Task: estimate the ωB97X-D3(BJ) result for gaseous IF⁻ (doublet, anion of: iodine monofluoride).
Answer: Hirshfeld atomic charge of I -0.49 e, Hirshfeld atomic charge of F -0.51 e, spin population (Hirshfeld) of the iodine atom 0.69 and spin population (Hirshfeld) of the fluorine atom 0.31

Q: What does ωB97X-D3(BJ) give for gaseous IBr⁺ (doublet, cation of: iodine monobromide)?
A: The Hirshfeld atomic charge of I is 0.67 e, the Hirshfeld atomic charge of Br is 0.33 e, the spin population (Hirshfeld) of the iodine atom is 0.67 and the spin population (Hirshfeld) of the bromine atom is 0.33.

Task: estimate the ωB97X-D3(BJ) result for gaseous IF7 (name: iodine heptafluoride).
Answer: Hirshfeld atomic charge of I 1.03 e, least positive Hirshfeld charge at a single F center -0.17 e and most positive F net atomic charge by Hirshfeld partitioning -0.10 e

Q: What does ωB97X-D3(BJ) give for gaseous ICN⁻ (doublet, anion of: cyanogen iodide)?
A: The Hirshfeld atomic charge of I is -0.38 e, the Hirshfeld atomic charge of C is -0.20 e, the Hirshfeld atomic charge of N is -0.42 e, the spin population (Hirshfeld) of the iodine atom is 0.65, the spin population (Hirshfeld) of the carbon atom is 0.35 and the spin population (Hirshfeld) of the nitrogen atom is 0.00.

Q: What does ωB97X-D3(BJ) give for gaseous IF5⁻ (doublet, anion of: iodine pentafluoride)?
A: The Hirshfeld atomic charge of I is 0.68 e, the least positive Hirshfeld charge at a single F center is -0.39 e, the most positive F net atomic charge by Hirshfeld partitioning is -0.32 e, the spin population (Hirshfeld) of the iodine atom is 0.48, the lowest Hirshfeld atomic spin density among the F atoms is 0.04 and the highest Hirshfeld atomic spin density on any F atom is 0.35.

Q: What does ωB97X-D3(BJ) give for gaseous IO2 (name: iodine dioxide)?
A: The Hirshfeld atomic charge of I is 0.70 e, the Hirshfeld partial charge on each oxygen atom is -0.35 e, the spin population (Hirshfeld) of the iodine atom is 0.43 and the per-atom O Hirshfeld spin population is 0.29.